DFT results

α-zinc pyrovanadate (C2/c, No. 15) was studied in DFT (r2SCAN), where its shortest distance from Zn to its first shell of neighbours equals 1.942 Å and its longest distance from Zn to its first shell of neighbours equals 2.086 Å.

trigonal ZnLiCsF6 (P312, No. 149) (shear strain of +3% between the [11-20] and [1-100] directions) was studied in DFT (r2SCAN) (remark: doubtful: two programs disagree under PBEsol), where its shortest distance from Zn to its first shell of neighbours equals 1.877 Å.